- cotunnite-type ZrO2: DFT (PBEsol) total magnetic moment per atom 0.00 μB/atom
- K3Ni3GeTa3O17 in P3m1: r2SCAN meta-GGA total magnetic moment per atom 0.00 μB/atom
- α-BeCl2 in Ibam: optB86b-vdW total magnetic moment per atom 0.00 μB/atom
- monoclinic CuRh(SO4)2 in C2/m, monoclinic: r2SCAN meta-GGA total magnetic moment per atom 0.00 μB/atom
- tetragonal Cu3AsP in P4/nmm, tetragonal: r2SCAN+rVV10 total magnetic moment per atom 0.00 μB/atom
- monoclinic Mn3CoP3 in C2/m, monoclinic: r2SCAN+rVV10 total magnetic moment per atom 0.53 μB/atom
- tetragonal NaInS2 in I-42d, tetragonal: r2SCAN+rVV10 total magnetic moment per atom 0.00 μB/atom
- orthorhombic SrZr2O5 in Fddd, orthorhombic: r2SCAN meta-GGA total magnetic moment per atom 0.00 μB/atom
- tetragonal NaSrAs in P4/nmm, tetragonal: r2SCAN meta-GGA total magnetic moment per atom 0.00 μB/atom
- orthorhombic Ir4B in Pmmn, orthorhombic: r2SCAN meta-GGA total magnetic moment per atom 0.00 μB/atom
- monoclinic CrRuSi2 in P21, monoclinic: r2SCAN meta-GGA total magnetic moment per atom 0.00 μB/atom
- orthorhombic VTlH in Pmmn, orthorhombic: r2SCAN meta-GGA total magnetic moment per atom 0.00 μB/atom
- monoclinic Na2CuCoF7 in C2/c, monoclinic: r2SCAN+U total magnetic moment per atom 0.00 μB/atom
- trigonal Zn3CoTe5 in P3, trigonal: r2SCAN+rVV10 total magnetic moment per atom 0.00 μB/atom
- BaCaSi in Pnma: LAK total magnetic moment per atom 0.00 μB/atom
- rhombohedral Ta2Ni8Cu2Zn5Al3 in R3m, rhombohedral: r2SCAN meta-GGA total magnetic moment per atom 0.00 μB/atom
- orthorhombic Fe2Al5Ge3 in Cmc21, orthorhombic: r2SCAN meta-GGA total magnetic moment per atom 0.00 μB/atom
- YPdRuO5 in Pbam: HSE06 hybrid DFT total magnetic moment per atom 0.00 μB/atom
- monoclinic Ta5Ge in Cm, monoclinic: r2SCAN meta-GGA total magnetic moment per atom 0.00 μB/atom
- triclinic PbNi4O8 in P-1, triclinic: HSE06 hybrid DFT (remark: the magnetic order is undecided) total magnetic moment per atom 0.00 μB/atom
- monoclinic Cu2HfO3 in P21/c, monoclinic: r2SCAN meta-GGA total magnetic moment per atom 0.00 μB/atom
- tetragonal Mo3Mn in P4/mmm, tetragonal: r2SCAN meta-GGA total magnetic moment per atom 0.43 μB/atom
- cubic LiBa4B3N6 in Im-3m, cubic: r2SCAN meta-GGA total magnetic moment per atom 0.00 μB/atom
- trigonal Co2NbTe6 in P-3m1, trigonal: r2SCAN+rVV10 (remark: the magnetic order is undecided) total magnetic moment per atom 0.00 μB/atom